Calculated properties

According to r2SCAN+rVV10, ordered In0.25Ga0.5Al0.25As [Pmn21] has a bulk modulus B of 71 GPa.

According to r2SCAN, Mg3Ti2O7 [Cmc21] has a bulk modulus B of 170 GPa.

According to PBEsol, HfZr2TiC2N2 [Cmmm] has a bulk modulus B of 261 GPa.

At the r2SCAN+rVV10 level, Tl2Te [P63/mmc] shows a bulk modulus B of 22 GPa.

At the r2SCAN level, Ca6ZrO8 [Fm-3m] shows a bulk modulus B of 108 GPa.

According to r2SCAN, CaLaAlO4 [I4mm] has a bulk modulus B of 169 GPa.

At the r2SCAN level, CaSn(PO4)2 [C2/m] shows a bulk modulus B of 78 GPa.

According to r2SCAN+rVV10, PdSeS [P212121] has a bulk modulus B of 49 GPa.